Calculated properties

1. Ti2Ni3Zn (space group P4/mmm): r2SCAN real permittivity ε′ at 633 nm 5.5, imaginary permittivity ε″ at 633 nm 14
2. Pd$_{8}$Ga$_{2}$Al (space group C2/m, No. 12): r2SCAN real permittivity ε′ at 633 nm -6.4, imaginary permittivity ε″ at 633 nm 17
3. SrY$_{5}$Te$_{6}$ (space group C2/m, No. 12): r²SCAN+rVV10 real permittivity ε′ at 633 nm -0.71, imaginary permittivity ε″ at 633 nm 2.4
4. La$_{2}$InGa (space group Fm$\bar{3}$m, No. 225): r2SCAN real permittivity ε′ at 633 nm -1.8, imaginary permittivity ε″ at 633 nm 23